Simulation summary

Task: estimate the PBEsol result for tetragonal Pd2PtCu (space group P4/mmm).
Answer: Debye temperature derived from elastic moduli 295.6 K

Task: estimate the PBEsol result for LiZn2AlSe4 (space group I-4).
Answer: Debye temperature derived from elastic moduli 267.8 K

Task: estimate the PBEsol result for orthorhombic ordered YSb0.2P0.8 (space group Immm).
Answer: Debye temperature derived from elastic moduli 383.0 K

Task: estimate the PBEsol result for monoclinic Nb3WB4 (space group Cm).
Answer: Debye temperature derived from elastic moduli 703.0 K

Task: estimate the MACE-MPA-0 (machine-learned potential) result for tetragonal ordered Ca2LaAl0.5In0.5O (space group I4/mmm).
Answer: Debye temperature derived from elastic moduli 341.7 K

Q: What does PET-OMAD-S (machine-learned potential) give for In3AlP2Sb2 (space group Cmm2)?
A: The Debye temperature derived from elastic moduli is 238.8 K.

Q: What does LDA give for tetragonal Hf2Al (space group I4/mmm)?
A: The Debye temperature derived from elastic moduli is 239.8 K.

Q: What does PBEsol give for Ba2SrIn (space group P4/mmm)?
A: The Debye temperature derived from elastic moduli is 137.0 K.

Task: estimate the PBEsol result for Rb6Au2IBr3 (space group C2).
Answer: Debye temperature derived from elastic moduli 113.5 K

Task: estimate the PBEsol result for orthorhombic ordered Rh2Ga0.5Al0.5Sn (space group Pmmm).
Answer: Debye temperature derived from elastic moduli 327.3 K

Task: estimate the PBEsol result for orthorhombic NbWMo4 (space group Cmm2).
Answer: Debye temperature derived from elastic moduli 423.9 K

Q: What does PBEsol give for cubic CaCu2In (space group Fm-3m)?
A: The Debye temperature derived from elastic moduli is 249.2 K.

Q: What does GAM give for trigonal NaIrS2 (space group P-3m1)?
A: The Debye temperature derived from elastic moduli is 308.7 K.

Q: What does LDA give for trigonal NaGeP (space group P3m1)?
A: The Debye temperature derived from elastic moduli is 347.3 K.

Task: estimate the PBEsol result for LaWN3 (space group Cmcm).
Answer: Debye temperature derived from elastic moduli 365.0 K

Task: estimate the PET-OMat-S (machine-learned potential) result for orthorhombic In3PSb2 (space group Pmm2).
Answer: Debye temperature derived from elastic moduli 210.9 K

Task: estimate the PBEsol result for TaPtCoAl (space group P4mm).
Answer: Debye temperature derived from elastic moduli 389.9 K

Task: estimate the PBEsol result for monoclinic CsKCdO2 (space group C2/m).
Answer: Debye temperature derived from elastic moduli 213.2 K

Q: What does LDA give for trigonal KPS2 (space group P-3m1)?
A: The Debye temperature derived from elastic moduli is 439.5 K.

Q: What does PBEsol give for YNbO4 (space group I41/amd)?
A: The Debye temperature derived from elastic moduli is 413.4 K.

Q: What does PBEsol give for BaMg2Sb2 (space group Fddd)?
A: The Debye temperature derived from elastic moduli is 205.6 K.

Q: What does r2SCAN give for rhombohedral SbScO3 (space group R3m)?
A: The Debye temperature derived from elastic moduli is 374.1 K.

Task: estimate the PBEsol result for NaLuTe2 (space group P-3m1).
Answer: Debye temperature derived from elastic moduli 191.0 K

Task: estimate the r2SCAN result for hexagonal KBaSb (space group P63/mmc).
Answer: Debye temperature derived from elastic moduli 172.9 K

Task: estimate the PBEsol result for tetragonal VGeP (space group I4mm).
Answer: Debye temperature derived from elastic moduli 598.5 K

Task: estimate the PET-OMAD-S (machine-learned potential) result for monoclinic Li2ZrSe3 (space group C2/m).
Answer: Debye temperature derived from elastic moduli 282.5 K

Task: estimate the LDA result for rhombohedral CsCP (space group R3m).
Answer: Debye temperature derived from elastic moduli 95.16 K and hole effective mass (harmonic mean over directions) 1.380 m_e

Q: What does PBEsol give for orthorhombic Sc3AlO (space group Cmmm)?
A: The Debye temperature derived from elastic moduli is 563.4 K.

Q: What does PBEsol give for triclinic RbSnAlF6 (space group P1)?
A: The Debye temperature derived from elastic moduli is 232.5 K.

Q: What does PBEsol give for tetragonal Cs2ZnO2 (space group I4/mmm)?
A: The Debye temperature derived from elastic moduli is 154.2 K.

Q: What does HSE06 give for Hf2PdIn (space group P4/mmm)?
A: The Debye temperature derived from elastic moduli is 219.3 K.

Q: What does PBEsol give for tetragonal HfZrZnAg (space group P4mm)?
A: The Debye temperature derived from elastic moduli is 240.4 K.